Simulation summary

Q: What does r2SCAN meta-GGA give for an O atom (bonded to 4 Zn; 3.07 Å from the defect) at an O vacancy holding one H (charge +1; as H on metal; the missing O was bonded to 1 In and 3 Zn; nearest metals In at 2.0 Å, Zn at 2.1 Å, Zn at 2.2 Å, Zn at 2.7 Å and Zn at 3.2 Å) in amorphous indium gallium zinc oxide with an atomic ratio of In:Ga:Zn = 3:1:1 (remark: such values missed their lab check; a learned potential made the glass; the sign means little, as η is near 1)?
A: The ¹⁷O C_Q is -0.85 MHz and the η (EFG) is 0.97.

Q: What does r2SCAN meta-GGA give for an O atom (bonded to 1 In, 1 Ga and 1 Zn; to 1 In, 1 Ga and 2 Zn without the defect; 2.52 Å from the defect) at an O vacancy (charge +2; the missing O was bonded to 1 In, 1 Ga and 2 Zn; nearest metals Ga at 1.9 Å, In at 2.1 Å, Zn at 2.5 Å, Zn at 2.5 Å and In at 3.7 Å) in amorphous InGaZnO4 quenched at 3 K/ps (remark: such values missed their lab check; a learned potential made the glass)?
A: The ¹⁷O C_Q is 2.98 MHz and the η (EFG) is 0.36.

Task: estimate the r2SCAN with semicore states result for an O atom (bonded to 4 Zn at 1.95 to 2.01 Å) in amorphous indium gallium zinc oxide with an atomic ratio of In:Ga:Zn = 1:3:6 (defect-free, melt-quenched sample 1) (remark: such values missed their lab check; a learned potential made the glass).
Answer: ¹⁷O C_Q 1.64 MHz

Q: What does r2SCAN with semicore states give for an O atom (bonded to 3 Ga at 1.84 to 1.99 Å) in Ga2O3 (amorphous) (defect-free, melt-quenched sample 1) (remark: such values missed their lab check; a learned potential made the glass; the sign means little, as η is near 1)?
A: The ¹⁷O C_Q is -2.86 MHz.

Q: What does LAK on r2SCAN geometries give for an O atom (bonded to 4 Zn at 1.97 to 2.09 Å) in amorphous In-Zn mixed oxide with a molar In-to-Zn ratio of 1:3 (defect-free, melt-quenched sample 4) (remark: such values missed their lab check; a learned potential made the glass)?
A: The ¹⁷O C_Q is -2.03 MHz.

Task: estimate the LAK on r2SCAN geometries result for an O atom (bonded to 2 In, 1 Ga and 1 Zn at 1.88 to 2.27 Å) in amorphous indium gallium zinc oxide with an atomic ratio of In:Ga:Zn = 3:1:2 (defect-free, melt-quenched sample 4) (remark: such values missed their lab check; a learned potential made the glass; the sign means little, as η is near 1).
Answer: ¹⁷O C_Q -2.14 MHz

Q: What does LAK on r2SCAN geometries give for an O atom (bonded to 1 In, 1 Ga and 2 Zn; 3.64 Å from the defect) at interstitial H (charge +1; as a hydroxyl; nearest metals Ga at 2.2 Å, Ga at 2.5 Å, Ga at 2.7 Å, In at 2.8 Å and Ga at 3.3 Å) in amorphous indium gallium zinc oxide with an atomic ratio of In:Ga:Zn = 2:2:1 (remark: such values missed their lab check; a learned potential made the glass; the sign means little, as η is near 1)?
A: The ¹⁷O C_Q is -3.56 MHz.

Q: What does r2SCAN meta-GGA give for an O atom (bonded to 4 In at 2.07 to 2.36 Å) in amorphous In-Zn mixed oxide with a molar In-to-Zn ratio of 1:1 (defect-free, melt-quenched sample 4) (remark: such values missed their lab check; a learned potential made the glass)?
A: The ¹⁷O C_Q is 2.97 MHz and the η (EFG) is 0.20.